Computed values

[r2SCAN+rVV10] O-precovered Ru(0001) (0.25 ML, hcp sites, 2×2), surface Ru atom (bonded to 9 Ru, and to Ga of the adsorbate; 1.2 Å below the adsorbate-free surface's top heavy atom) beside reacted GaCl3 (split into ClGa (on Ru) and 2 × Cl (on Ru)), coverage 0.99 per nm² (remark: other products may be lower): minimum bond distance r_min(Ru–Ru) = 2.54 Å, longest Ru–Ru bond length = 2.71 Å, Ru(surface)-Ga(adsorbate) bond distance = 2.38 Å